DFT results

At the DFT (r2SCAN) level, an O atom (bonded to 2 In and 2 Zn; to 1 In and 3 Zn without the defect; 2.81 Å from the defect) at an O vacancy holding one H (charge -1; as H on metal; the missing O was bonded to 1 In and 3 Zn; nearest metals Zn at 1.9 Å, Zn at 2.1 Å, Zn at 2.1 Å, In at 2.2 Å and Zn at 3.1 Å) in a-InZnO (In:Zn = 1:3) (remark: not checked against measurements; a learned potential made the glass; it may ionize in a larger cell; metals trap two of the electrons, and in HSE06 such forms are almost never as stable as charge +1; without the cell's charged background, about 0.2 eV higher per unit of positive charge; with the core hole its sign may differ) shows an O 1s binding energy shift without final-state effects, relative to the O average in the defect-free film of -0.50 eV and a defect-induced initial-state shift in the O 1s binding energy of the same atom of 0.03 eV.
According to HSE06-D3(BJ)//r²SCAN+rVV10, the reaction Hf* + F* + Hacnac(g) → Hf(acnac)* + HF(g) (acnac = 4-iminopent-2-en-2-olate) at a top Hf atom (originally bonded to 6 F; already out on the surface, 6.3 Å from its lattice site) on fluorinated monoclinic HfO2(-111), with 18.3 F per nm² (in a rebuilt form of the surface, 1.31 nm² cell) (remark: not checked against measurements; the surface has many rebuilt forms, and lower ones may exist; the surface is metastable, as it has a lower form) has an energy of reaction for ligand uptake of -0.81 eV.
At the rev-vdW-DF2 with HSE06 band edges level, Bi on Ga's site in Ga3AlP4 (P-43m) (an ordered alloy, with the pure elements as reservoirs) (remark: not checked against measurements) shows a defect formation enthalpy with the Fermi energy at midgap of 2.84 eV and a favored charge state for the Fermi level at the gap center of 0.00 e.
At the PBEsol on rescaled r²SCAN geometries level, an isolated 0.42 nm thick (110) slab of cubic purple gold (Fm-3m, #225) (number of atomic layers N = 2) (remark: not checked against measurements) shows a per-atom excess energy E_exc vs. bulk (0 K) of 0.672 eV/atom and an effective surface energy γ_eff at 0 K (excess energy per nominal area) of 1.27 J/m².